Calculated properties

We ran PBEsol on the (001) surface of MgTbNi (Cmcm) (5.9 Å film) and found that its DOS within ~0.2 eV of E$_{F}$ is 3.086 states/eV per atom, its spin polarisation in the vicinity of the Fermi level is -73.57 % and its maximum atom-resolved spin moment is 5.896 μB.
When a zircon-type HoVO$_{4}$(100) slab (7.1 Å thick film) is calculated with PBEsol+U+SOC, the IP is 7.36 eV.
When Hf at the Pb position in tetragonal PbSe$_{2}$ (I4/mcm) (substituted fraction x = 1/8) is calculated with PBEsol (remark: doubtful), the ΔE$_{sub}$ is -1.47 eV.
When hexagonal BiSbSi$_{3}$S$_{9}$ (P6$_{3}$) is calculated with PET-MAD-S 1.6 (machine-learned potential), the ΔE$_{f}$ is -0.53 eV per atom.
We ran vdW-DF3-opt2 on a tetragonal WPtNi(100) slab (I4mm) (5.4 Å thick film) and found that its surface energy σ is 2.76 J/m^2.
When a neutral S vacancy in Ga2S2Se (I41md) (40-atom cell) is calculated with evGW0@r2SCAN, the computed largest spacing between adjacent energy levels near the Fermi level is 3.511 eV and the computed HOMO-LUMO energy gap ΔE$_{HL}$ is 3.511 eV.
When HfMnIrRh (F-43m) is calculated with HSE06, the computed electronic band gap is 0.00 eV.
We ran LDA on Se substituting for Ag in AgNCO (P21/m) (1 in 8) and found that its total spin magnetic moment of the cell is 0.999 μB and its maximum atom-resolved spin moment is 0.331 μB.